Simulation summary

Formula	Space group	observed	Method	Enthalpy of formation [eV/atom]
Pd5Cu2In2	P4/mmm	-	r²SCAN	-0.39
Pt2Sb2SnTe	P2_1	-	r2SCAN+rVV10	-0.55
N4OSi3Zn	Cc	-	r²SCAN	-1.31
barium sulphite (BaSO3)	R3m	BaSO3 (monoclinic, P21/m): formation enthalpy -1182.6 kJ/mol (298.15 K)	r²SCAN	-2.27
Zr3O4	P-4m2	-	r²SCAN	-3.21
O3SrZn2	Immm	-	r²SCAN	-2.06
HfNb2CN2	P-3m1	-	r²SCAN	-1.25
ScGeSe	P4/nmm	-	PBEsol	-1.14
HfN4Sc3	P6_3/mmc	-	r²SCAN	-2.11
GeIn8O8	Fm-3m	-	PBEsol	-1.14
Ba3C	P6_3/mcm	-	r2SCAN+D3	0.27
stannite copper cadmium tin selenide	-	-	r2SCAN+rVV10	-0.43